r2SCAN with independent particles and HSE06's gap predicts that beta-BaCu₂S₂ (gap: HSE06, wavelength: 589, thickness: 500) has a polarization anisotropy of the absorption onset of 0.43 eV, an absorption coefficient at 589 nm of 3.98 per μm, a maximum theoretical power conversion efficiency (PCE) of a solar absorber layer 500 nm thick of 32.2 % and an IPA optical dielectric constant of 7.56.
r2SCAN gives Na₂Pb₂O₃ [I2₁3] an atomic volume of 17.3 Å³/atom.